F_i in amorphous InGaZnO4 generated with a cooling rate of 3 K/ps, at a site where it rests at charge -1 as a fluoride ion, with F bonded to In at 2.12 Å, In at 2.22 Å, Fermi level at the conduction band minimum, against ½F2 by HISS (remark: a learned potential made the glass; not checked against measurements; one site in one model) → formation energy (charge -1) -3.97 eV